Calculated properties

[SOGGA] HfO6PtSr2 in C2/m, at 5 GPa (remark: doubtful): hole mass (harmonic mean over directions) = 2.829 m_e
[HSE06] AuBaGeZn2 in I4mm: density of states within about 0.2 eV of the Fermi level = 0.302 states/eV per atom